{"compound": "K₄H₂ClBr", "space_group": "P2/m, monoclinic", "system": "+3% biaxial strain in the (001) plane, other dimensions held", "method": "r2SCAN+D4", "strain energy [meV/atom]": 5.034, "avg. in-plane stress (+ = tension) [GPa]": 0.869}
{"compound": "Li3H3I2ClBr3", "space_group": "Cm", "system": "+0.5% biaxial strain in the (001) plane", "method": "MACE-MPA-0+D3(BJ) (machine-learned potential)", "strain energy [meV/atom]": 0.113, "avg. in-plane stress (+ = tension) [GPa]": 0.145}
{"compound": "GaSb₂O₄Br", "space_group": "P4/mmm, tetragonal", "method": "M11", "strong-absorption onset (α = 10 μm⁻¹) [eV]": 8.127, "reflectivity R(λ = 589 nm) [%]": 10.82, "refractive index n (λ = 589 nm)": 1.980, "imaginary part of the refractive index at 589 nm": 0.000, "refractive index n (λ = 193 nm)": 2.278, "imaginary part of the refractive index at 193 nm": 0.000}
{"compound": "Ba₂SrTiSn₂O₉", "space_group": "P-3m1, trigonal", "method": "DFT-r2SCAN", "volume per atom [Å3/atom]": 13.4}